Simulation summary

1. surface reaction HI_ad → H_ad + I_ad on Ru(0001) in the presence of 6.9 preadsorbed Cl per nm², 1.02 nm² cell: harmonic transition-state theory on RPBE//rev-vdW-DF2 (remark: any barrier to entering the layer is left out) log10 of the reaction probability per collision from the gas (300 °C, if the layer doesn't block it) -9.6
2. H2O* dissociation to OH* + H* on C6H6/Mo(321) with 1.2 C6H6 species/nm², 1.67 nm² cell: harmonic transition-state theory on optB88-vdW//rev-vdW-DF2 (remark: the same calculation in rev-vdW-DF2 missed its lab check on clean surfaces' barriers; any barrier to entering the layer is left out) log10 of the reaction probability per collision from the gas (300 °C, if the layer doesn't block it) 0.0
3. (CH3)2NNH2(a) → N(CH3)2(a) + NH2(a) on chlorine-precovered iridium (111) at 7.8 Cl nm⁻², 1.03 nm² cell: harmonic transition-state theory on optB88-vdW//rev-vdW-DF2 (remark: the same calculation in rev-vdW-DF2 missed its lab check on clean surfaces' barriers; the barrier may be too high, as the path starts above the reactants' lowest state; the saddle has no imaginary mode on a rigid slab; the layer rearranges into a higher form than its reference, and a lower one may exist; the search may have missed a lower arrangement of the layer; any barrier to entering the layer is left out; may be too fast, as any rise to the separated fragments isn't counted) log10 of the reaction probability per collision from the gas (300 °C, if the layer doesn't block it) -6.7
4. reaction Rh(cod)(Cp)* → Rh(cod)* + (Cp)* on Rh(211) precovered with 11.2 H per nm², 1.78 nm² cell, cod: 1,5-cyclooctadiene: harmonic transition-state theory on RPBE//rev-vdW-DF2 (remark: the barrier may be too high, as the path starts above the reactants' lowest state; may be too fast, as any rise to the separated fragments isn't counted) log10 of the reaction probability per collision from the gas (300 °C, if the layer doesn't block it) -21.8
5. H loss from SiHCl3* to form SiCl3* and H* on the Si-terminated (112) facet of tetragonal-phase WSi2 already carrying 14.5 Si adatoms per nm², 1.24 nm² cell: harmonic transition-state theory on r²SCAN+rVV10//rev-vdW-DF2 (remark: the same calculation in rev-vdW-DF2 missed its lab check on clean surfaces' barriers; the search may have missed a lower arrangement of the layer) log10 of the reaction probability per collision from the gas (300 °C) -4.1